Simulation summary

When palladium monotelluride (R3m, No. 160) is calculated with PBEsol, the average DOS within approximately ±0.4 eV of the Fermi level is 0.442 states/eV per atom.